DFT results

Compound & Space group & Theory & Result \\
\hline
Ca₃Sn₂O₇ & Cmc2₁ & DFT-r2SCAN & slope of ω(P) for the highest-energy phonon 6.7 cm-1/GPa; −d ln ω_max/d ln V 1.37; lowest mode Grüneisen parameter γ_i, excluding modes below 50 cm-1 0.5; bulk modulus B 147 GPa \\
ThSe₂ (thorium(IV) selenide) & Pnma & HSE06+SOC & intrinsic carrier concentration n_i at T = 600 K 1.7e+15 per cm³; intrinsic carrier concentration n_i at T = 900 K 1e+17 per cm³ \\